Computed values

Crystal	Symmetry	Functional	Nearest neighbours (Cu–F) [Å]	Nearest neighbours (Ce–F) [Å]	Nearest neighbours (Na–F) [Å]
Ce1 Cu2 F8 Na1	I422	r2SCAN+U	1.90	2.37	2.42